Calculated properties

gas-phase dissociation TeCl(OiPr) → TeCl + OiPr
functional: ωB97M-V//ωB97X-D3(BJ)
remark: not checked against measurements
bond dissociation energy at 0 K: 2.25 eV

Mo(110)-(2×1) with 0.5 ML of O in threefold hollow sites, intact adsorbed NMe3, at a coverage of 0.89/nm²
functional: r2SCAN on r2SCAN+rVV10 geometries
work function with the adsorbate: 4.15 eV